{"compound": "CaIn2SnO6", "space_group": "R3, rhombohedral", "system": "(11-20)-oriented surface, O termination above O and O and, on the other side, O termination above O, O and CaIn2Sn", "method": "DFT-r2SCAN", "average surface formation energy [J m-2]": 1.35, "filled surface-state position with respect to the VB maximum [eV]": 0.38, "mean surface stress (fxx + fyy)/2 (tension positive) [N/m]": 2.0}